PbSe$_{7}$TeZn$_{7}$ [P3m1] by PET-OMAD-S (machine-learned potential) => cell volume per atom 24.6 A^3/atom
HgPb$_{5}$Se$_{6}$ [C2/m], -0.75% biaxial strain in the (001) plane by PBEsol => cell volume per atom 27.3 A^3/atom
Re$_{8}$V [I4/mmm] by PBEsol => cell volume per atom 14.5 A^3/atom
AlHf$_{3}$P [Cmcm] by PBEsol => cell volume per atom 19.3 A^3/atom
SrSc2O4 [Ama2] by HSE06 => cell volume per atom 17.4 A^3/atom
Cu$_{2}$Sn$_{2}$Sr$_{3}$ [Immm] by PBEsol => cell volume per atom 28.8 A^3/atom
Cd$_{3}$Hg$_{4}$S$_{3}$Se$_{4}$ [R3m] by PBEsol => cell volume per atom 21.6 A^3/atom
Ca$_{5}$Ga$_{4}$Sn [P4/mmm] by PBEsol => cell volume per atom 24.3 A^3/atom